Simulation summary

Task: estimate the r2SCAN meta-GGA result for monoclinic Ca<sub>2</sub>P<sub>2</sub>O<sub>7</sub> (C2/m, monoclinic).
Answer: energy offset between the first and second valence bands 0.20 eV

Q: What does HSE06 hybrid DFT give for LiTlCeBr6 (P-31c)?
A: The theoretical minimum direct band gap is 1.70 eV, the theoretical E<sub>gap</sub> with SO coupling is 1.49 eV and the theoretical min. direct gap (incl. SOC) is 1.55 eV.